Simulation summary

compound, space group, method, result
KHIF, Cm, r2SCAN+rVV10 shifted to the HSE06 gap, "RI at 589 nm (34° from the c axis) 1.70; n (E ∥ b, λ = 589 nm) 1.71; refractive index for 589 nm light polarised at an angle of 36° to the a-axis 1.81"
PbY2I2, P-3m1, r2SCAN+rVV10 shifted to the HSE06 gap, ordinary index n_o at 589 nm (E ⊥ c) 1.63; refractive index along the c axis at 589 nm 3.43
Tl2BaSe2, R-3m, r2SCAN shifted to the HSE06 gap + spin-orbit coupling, ordinary index n_o at 589 nm (E ⊥ c) 3.43; refractive index along the c axis at 589 nm 3.32
Tl2WI2Cl4, C2/m, r2SCAN+U+rVV10 shifted to the HSE06 gap, "refractive index along a* (λ = 589 nm) 2.37; n (E ∥ b, λ = 589 nm) 2.47; refractive index along the c axis at 589 nm 2.49"
Li2VBr2Cl2, Cmmm, r2SCAN+U shifted to the HSE06 gap, "refractive index for 589 nm light polarised parallel to the a-axis 1.84; n (E ∥ b, λ = 589 nm) 1.82; refractive index along the c axis at 589 nm 1.86"
RbNpNbO6, Imma, r2SCAN shifted to the HSE06 gap, "refractive index for 589 nm light polarised parallel to the a-axis 2.21; n (E ∥ b, λ = 589 nm) 2.17; refractive index along the c axis at 589 nm 2.16"
InSnF3, Cmcm, r2SCAN+rVV10 shifted to the HSE06 gap, "refractive index for 589 nm light polarised parallel to the a-axis 2.16; n (E ∥ b, λ = 589 nm) 2.16; refractive index along the c axis at 589 nm 2.59"
RbCdAsCl6, P312, r2SCAN+rVV10 shifted to the HSE06 gap, ordinary index n_o at 589 nm (E ⊥ c) 1.95; refractive index along the c axis at 589 nm 1.93
AcSF, P4/nmm, r2SCAN shifted to the HSE06 gap, ordinary index n_o at 589 nm (E ⊥ c) 2.26; refractive index along the c axis at 589 nm 2.15
K2VBr2Cl4, I4/m, r2SCAN+U+rVV10 shifted to the HSE06 gap, ordinary index n_o at 589 nm (E ⊥ c) 2.14; refractive index along the c axis at 589 nm 2.18
Tl2PbHgCl4, C2/m, r2SCAN shifted to the HSE06 gap + spin-orbit coupling, "RI at 589 nm (25° from the c axis) 2.35; refractive index for 589 nm light polarised at an angle of 45° to the a-axis 2.60; n (E ∥ b, λ = 589 nm) 2.61"
Rb2AgRhBr6, P-3m1, r2SCAN+rVV10 shifted to the HSE06 gap, ordinary index n_o at 589 nm (E ⊥ c) 2.16; refractive index along the c axis at 589 nm 2.13
Ca11AlSb9, Iba2, r2SCAN+rVV10 shifted to the HSE06 gap, "refractive index for 589 nm light polarised parallel to the a-axis 4.37; n (E ∥ b, λ = 589 nm) 5.23; refractive index along the c axis at 589 nm 4.30"
Pb2V5O12, P2/c, r2SCAN+U shifted to the HSE06 gap, "refractive index at 589 nm for light polarized almost perpendicular to the bc plane 2.10; RI at 589 nm (6° from the c axis) 2.12; n (E ∥ b, λ = 589 nm) 2.36"
Pb2GdTaO6, C2/m, r2SCAN shifted to the HSE06 gap, "n (E ∥ b, λ = 589 nm) 2.42; RI at 589 nm (16° from the c axis) 2.43; refractive index for 589 nm light polarised at an angle of 19° to the a-axis 2.49"
CaCo(SeO4)2, R-3, r2SCAN+U shifted to the HSE06 gap, ordinary index n_o at 589 nm (E ⊥ c) 1.91; refractive index along the c axis at 589 nm 1.85
BaCa2MoN4, Pmn21, r2SCAN shifted to the HSE06 gap, "refractive index for 589 nm light polarised parallel to the a-axis 2.43; n (E ∥ b, λ = 589 nm) 2.43; refractive index along the c axis at 589 nm 2.40"
Se2F, P1, r2SCAN+rVV10 shifted to the HSE06 gap, RI at 589 nm (30° from the c axis) 2.38; refractive index at 589 nm for light polarized almost perpendicular to the bc plane 2.88; refractive index at 589 nm in a direction 53° from the b axis 4.66
NaZnHP2O7, P-1, r2SCAN shifted to the HSE06 gap, refractive index at 589 nm in a direction 41° from the b axis 1.61; RI at 589 nm (10° from the c axis) 1.61; refractive index for 589 nm light polarised at an angle of 44° to the a-axis 1.65
Ag8SiS6, Pmn21, r2SCAN shifted to the HSE06 gap, "refractive index for 589 nm light polarised parallel to the a-axis 2.93; n (E ∥ b, λ = 589 nm) 2.87; refractive index along the c axis at 589 nm 2.88"
K2TlRhCl8, P2/m, r2SCAN+rVV10 shifted to the HSE06 gap, "refractive index for 589 nm light polarised at an angle of 38° to the a-axis 1.91; RI at 589 nm (38° from the c axis) 2.01; n (E ∥ b, λ = 589 nm) 2.18"
Ca2CePuN4, P2/m, r2SCAN shifted to the HSE06 gap, "refractive index at 589 nm for light polarized almost perpendicular to the bc plane 2.78; RI at 589 nm (6° from the c axis) 3.32; n (E ∥ b, λ = 589 nm) 4.33"
Na2MnZr2S6, C2/m, r2SCAN shifted to the HSE06 gap, "refractive index along c* at a wavelength of 589 nm 2.42; refractive index for 589 nm light polarised parallel to the a-axis 2.92; n (E ∥ b, λ = 589 nm) 3.10"
Ag2HgSiS4, Pmn21, r2SCAN shifted to the HSE06 gap, "refractive index for 589 nm light polarised parallel to the a-axis 2.69; n (E ∥ b, λ = 589 nm) 2.76; refractive index along the c axis at 589 nm 2.89"